First-principles data

r²SCAN on r²SCAN+rVV10 geometries run on α-cristobalite SiO2(101) with 4.9 Q³ silanols/nm², surface O atom (bonded to Si, and to Ru of the adsorbate; 0.5 Å below the adsorbate-free surface's top heavy atom) beside the adsorbed product of the step O-Ru(C5H5)(CO)2* + H2O → O-Ru(OH)(CO)2* + CpH (earlier: RuCpEt(CO)2 binds at O-H and loses Et as C2H6), coverage 0.61 × 10¹⁴ cm⁻² (remark: the product may have lower forms) finished: atoms-in-molecules (AIM) charge on O in the ground state = -1.41 e, net Bader charge of the core-ionized oxygen atom, core-hole charge included = -0.83 e
r2SCAN run on monoclinic HfO2, vacant O site paired with Al substituting for Hf (VO–AlHf), +1 charge state, on the oxygen site with 3 hafnium neighbors between 2.04 and 2.14 Å finished: Bader charge of one O atom 1.8 Å from the defect center = -1.40 e, Bader charge of one O atom 2.0 Å from the defect center = -1.41 e, Bader charge of one O atom 2.2 Å from the defect center = -1.35 e, Bader charge of one O atom 2.4 Å from the defect center = -1.43 e, Bader charge of one O atom 2.5 Å from the defect center = -1.43 e, Bader charge of one O atom 3.1 Å from the defect center = -1.44 e
r²SCAN on r²SCAN+rVV10 geometries run on hydroxylated α-Al2O3(0001) (15.3 bridging OH/nm²), surface O atom (bonded to 2 H and 2 Al; donating an H bond to Cl, donating an H bond to O; level with the adsorbate-free surface's top heavy atom) beside intact adsorbed Si2Cl6, coverage 0.73 × 10¹⁴ cm⁻² (remark: partly dissociated, with a bond stretched by over 18%; a bond of the surface opens) finished: atoms-in-molecules (AIM) charge on O in the ground state = -1.49 e, net Bader charge of the core-ionized oxygen atom, core-hole charge included = -0.96 e
r²SCAN on r²SCAN+rVV10 geometries run on hydroxylated h-La2O3(0001) with 10.0 OH nm⁻², surface O atom (bonded to H and 2 La, and to Hf of the adsorbate; level with the adsorbate-free surface's top heavy atom) beside the adsorbed product of the step O-H* + O-Hf(NEtMe)3* → (O)2Hf(NEtMe)2* + HNEtMe (earlier: Hf(NEtMe)4 binds at O-H and loses NEtMe as HNEtMe), coverage 0.83 × 10¹⁴ cm⁻² (remark: one of several forms of this termination; the surface is metastable, as it has a lower form; the product may have lower forms) finished: atoms-in-molecules (AIM) charge on O in the ground state = -1.35 e
r2SCAN run on Ni2Al3 (P-3m1), O trapped at a vacancy of Al, the lowest of the inequivalent Al sites, O next to 3 Al, one Ni atom moved from its own site to a site of Al finished: partial charge on oxygen from Bader analysis = -1.77 e, volume of the O atom's Bader basin = 14.7 Å3
r²SCAN on r²SCAN+rVV10 geometries run on a-InGaZnO4 (6.9 OH/nm²), surface O atom (bonded to Ga and 2 Zn; accepting an H bond from O; 2.9 Å below the adsorbate-free surface's top heavy atom) beside intact adsorbed SiMe2(NMe2)2, coverage 0.86 × 10¹⁴ cm⁻² (remark: one small patch, and a learned potential made the glass; the surface is metastable, as it has a lower form; a bond of the surface opens) finished: atoms-in-molecules (AIM) charge on O in the ground state = -1.28 e, net Bader charge of the core-ionized oxygen atom, core-hole charge included = -0.79 e
r²SCAN on r²SCAN+rVV10 geometries run on H:Si0.5Ge0.5(100)-(2×1) with both atoms of every dimer singly H-terminated, O atom (bonded to O, and to Si of the surface; one of 2 alike) of intact adsorbed O3, coverage 0.82 × 10¹⁴ cm⁻² (remark: one random arrangement of the alloy; at best metastable, as a reacted form is lower; a bond of the surface opens; less sure, as electrons probably drifted into a level that the hole pulls down) finished: net Bader charge of the core-ionized oxygen atom, core-hole charge included = -0.48 e, increase in the adsorbate's Bader electron population with the core hole (an overestimate of the charge transfer) = 0.41
r²SCAN on r²SCAN+rVV10 geometries run on hydroxylated wurtzite ZnO(0001) (5.6 bridging OH/nm²), O atom (in CH4InO; bonded to H and In, and to Zn of the surface) of the adsorbed product of the step O-InMe2* + H2O → O-InMe(OH)* + CH4 (earlier: InMe3 binds at O-H and loses Me as CH4), coverage 0.92 × 10¹⁴ cm⁻² (remark: the slab has an unscreened polarization field; the product may have lower forms) finished: atoms-in-molecules (AIM) charge on O in the ground state = -1.30 e, net Bader charge of the core-ionized oxygen atom, core-hole charge included = -0.84 e, increase in the adsorbate's Bader electron population with the core hole (an overestimate of the charge transfer) = 0.25